Computed values

rVV10 run on triclinic CH₃N₃O₂S (#2), +1% uniaxial strain along [001] finished: me* = 4.59 mₑ
DFT (r2SCAN) run on tetragonal Al1 Ge1 Ta1 (#107) finished: calculated band gap = 0.00 eV
rev-vdW-DF2 run on trigonal ordered In₀.₃₇₅Ga₀.₆₂₅Se₀.₆₂₅S₀.₃₇₅ (#156) finished: formation energy from the elements = -0.57 eV per atom
hybrid DFT (HSE06) run on monoclinic Co1 Mo1 Se4 (#13) finished: near-Fermi-level density of states (DOS, window half-width ≈ 0.4 eV) = 0.357 states/eV per atom
SOGGA11 run on tetragonal O3 Te1 (#114) finished: median optical transition energy = 5.588 eV
DFT (PBEsol) run on La4RhAg3 (Pmm2), -1.5% biaxial strain in the (100) plane finished: V/N = 26.0 Å^3/atom
DFT (PBEsol) run on orthorhombic Ga3 Hf2 (#63), +1.5% uniaxial strain along [010] (remark: doubtful) finished: E_strained − E_unstrained = 2.043 meV atom⁻¹
hybrid DFT (HSE06) run on monoclinic Cu2 Ge1 S3 Te1 Zn1 (#8), P1 order with 50% unlike pairs finished: calculated band gap = 1.17 eV